Q: What does rev-vdW-DF2//r2SCAN+rVV10 give for the etch step (*C)3CH + F(g) → (*C)3C• + HF(g) (F• taking H) on diamond(111), with one H on each top C atom (0.88 nm² cell) (remark: not checked against measurements; its electronic state is in doubt; the gas has taken charge in one state, which semilocal DFT tends to put too low)?
A: The ΔE$_{ads}$ before reaction (negative if bound) is -1.97 eV.

Task: estimate the PBEsol on rescaled r2SCAN geometries result for the O-S pair (O off-centre on a vacant Ir site and S off-centre on a vacant Ir site) in Ir (Fm-3m) (108-site supercell, 2.73 Å apart, on lattice sites 2.72 Å apart, sharing no host neighbours, O beside 3 Ir, S beside 3 Ir) (remark: the same calculation in r2SCAN missed its lab check on indium's pairs in Cu and Ag; may include binding to the vacancies beside the guests).
Answer: binding energy (positive for attraction) 0.773 eV

Task: estimate the BEEF-vdW on rev-vdW-DF2 geometries result for an ordered monolayer of the aminosilane C15H36N2Si (O-H* + R-SiMe2(NMe2) → O-SiMe2R* + HNMe2, R = 11-aminoundecyl) on hydroxylated α-Al2O3(0001), with 15.3 bridging OH per nm² (2.04 molecules per nm², 2 per cell) (remark: this kind of calculation missed its lab check; such changes were mostly too negative).
Answer: ΔWF upon coating (vacuum-level offset, band bending not included) 0.11 eV

Q: What does DFT (r2SCAN) give for an ordered substitutional alloy with Y occupying 1/16 of the Ru sites in ruthenium (Ru) (P6$_3$/mmc) (neutral Ru15Y cell of symmetry P-6m2, in tension along [0001], other stresses relaxed) (remark: run without spin, though a magnetic state lies lower at the highest stress)?
A: The volume change at 15% tensile strain is 8.7 %, the volume change at 17.5% tensile strain is 10.0 % and the volume change at 20% tensile strain is 11.5 %.